IrAl (CsCl prototype), Σ5 (310)[001] symmetric tilt GB, W on Al site, one Al atom replaced by solute per 0.85 nm² of GB, 2.0 Å from the boundary plane by r²SCAN (remark: not checked against measurements) => E_seg vs. substitutional solute in bulk IrAl (E_seg < 0: segregation favored) -1.98 eV